First-principles data

r²SCAN gives Mn4O7 (P-1) a D_calc of 5.03 g/cc, an E_compound − E_competing phases of 16 meV/atom and an E_coh per atom of 5.01 eV per atom.
r²SCAN predicts that SrNiSi3 (I4mm) has a D_calc of 4.50 g/cc, an E_compound − E_competing phases of 15 meV/atom, an E_coh per atom of 4.54 eV per atom and a D(EF) of 0.31 per eV per atom.
r2SCAN+rVV10 predicts that cubic double perovskite Sr2AlSbO6 has a D_calc of 5.99 g/cc, an E_compound − E_competing phases of -53 meV/atom and an E_coh per atom of 5.62 eV per atom.
r²SCAN predicts that spinel Mn ferrite (Fd-3m) has a D_calc of 5.06 g/cc, an E_compound − E_competing phases of 1 meV/atom and an E_coh per atom of 5.21 eV per atom. In experiments on it, the density is 5.1 g/cm³ (jacobsite).
r²SCAN predicts that CaZnGa (Imm2) has a D_calc of 4.70 g/cc, an E_compound − E_competing phases of -12 meV/atom, an E_coh per atom of 2.62 eV per atom and a D(EF) of 0.32 per eV per atom.
r²SCAN predicts that Ta2Nb2AuC3 (P63/mmc) has a D_calc of 12.43 g/cc, an E_compound − E_competing phases of 22 meV/atom, an E_coh per atom of 7.48 eV per atom and a D(EF) of 0.44 per eV per atom.
r2SCAN+rVV10 predicts that Sc4SbTe3 (Cmmm) has a D_calc of 5.62 g/cc, an E_compound − E_competing phases of 49 meV/atom, an E_coh per atom of 4.65 eV per atom and a D(EF) of 0.61 per eV per atom.
r2SCAN+rVV10 predicts that GeSe2 (C2/c) has a D_calc of 4.40 g/cc, an E_compound − E_competing phases of 40 meV/atom and an E_coh per atom of 3.42 eV per atom. In the lab, GeSe2 (amorphous) shows a density of 4.22 g/cm³. In the lab, GeSe2 (phase not stated) shows a cohesive energy of 3.14 eV per atom (heats of formation).
r2SCAN+rVV10 gives Sn5SbTe4 (R-3m) a D_calc of 6.62 g/cc, an E_compound − E_competing phases of 14 meV/atom, an E_coh per atom of 3.23 eV per atom and a D(EF) of 0.35 per eV per atom.
r²SCAN predicts that AgScTe2 (P-421m) has a D_calc of 6.29 g/cc, an E_compound − E_competing phases of 21 meV/atom and an E_coh per atom of 3.77 eV per atom.
r²SCAN predicts that CeMn2Si2 (I4/mmm) has a D_calc of 5.71 g/cc, an E_compound − E_competing phases of -67 meV/atom, an E_coh per atom of 4.56 eV per atom and a D(EF) of 0.81 per eV per atom.
r²SCAN predicts that LaAu11Al (C2/m) has a D_calc of 15.68 g/cc, an E_compound − E_competing phases of 13 meV/atom, an E_coh per atom of 3.78 eV per atom and a D(EF) of 0.29 per eV per atom.
r2SCAN+U gives Cu3SiO4 (Cccm) a D_calc of 4.67 g/cc and an E_compound − E_competing phases of 73 meV/atom.
vdW-DF-cx predicts that ordered InSe0.5S0.5 (P3m1) has a D_calc of 4.42 g/cc and an E_compound − E_competing phases of 138 meV/atom.
r2SCAN+U gives Ni2FeO2(BO3) (Pbam) a D_calc of 5.16 g/cc and an E_compound − E_competing phases of -20 meV/atom. When it is measured, the density is 5.19 g/cm³ (bonaccordite, calculated from X-ray cell).
r²SCAN predicts that Ge2Te3 (P-1) has a D_calc of 4.70 g/cc, an E_compound − E_competing phases of 14 meV/atom and an E_coh per atom of 2.96 eV per atom.
r²SCAN gives SrCoRuO5 (C2/c) a D_calc of 5.31 g/cc, an E_compound − E_competing phases of 37 meV/atom and an E_coh per atom of 5.10 eV per atom.
r2SCAN+rVV10 gives LiHf3Se6 (P-3m1) a D_calc of 7.39 g/cc, an E_compound − E_competing phases of 14 meV/atom, an E_coh per atom of 5.31 eV per atom and a D(EF) of 0.25 per eV per atom.
r²SCAN gives YMgCo2Ni2 (Imm2) a D_calc of 6.74 g/cc, an E_compound − E_competing phases of 29 meV/atom, an E_coh per atom of 4.29 eV per atom and a D(EF) of 0.43 per eV per atom.
r²SCAN gives RuSn (P213) a D_calc of 10.64 g/cc, an E_compound − E_competing phases of 92 meV/atom and an E_coh per atom of 4.78 eV per atom.
r²SCAN predicts that VW7 (R-3m) has a D_calc of 17.83 g/cc, an E_compound − E_competing phases of -1 meV/atom, an E_coh per atom of 7.61 eV per atom and a D(EF) of 0.38 per eV per atom.
r2SCAN+rVV10 gives K2Nb3Cl9 (C2/m) a D_calc of 3.23 g/cc, an E_compound − E_competing phases of -33 meV/atom and an E_coh per atom of 4.26 eV per atom.
r²SCAN gives Sc3PdAl3Si2 (P-62m) a D_calc of 4.09 g/cc, an E_compound − E_competing phases of -47 meV/atom, an E_coh per atom of 4.86 eV per atom and a D(EF) of 0.40 per eV per atom.
r²SCAN gives Zr2PtSi2 (Immm) a D_calc of 8.51 g/cc, an E_compound − E_competing phases of 34 meV/atom, an E_coh per atom of 6.38 eV per atom and a D(EF) of 0.48 per eV per atom.